formula & case & method & remark & E$_{t}$ − E$_{V}$ (+2/+1, m-HfO$_{2}$) [eV] \\
\hline
oxygen vacancy with 2 incorporated fluorine atoms near the interface of monoclinic HfO$_{2}$(001) on amorphous SiO$_{2}$ & at a depth of 2.5 Å in monoclinic HfO$_{2}$ from interface 1 & HISS & one site in one model; involves a charge at which the stack's own anions bond to each other; the same calculation in HSE06 missed its lab check & 1.30 \\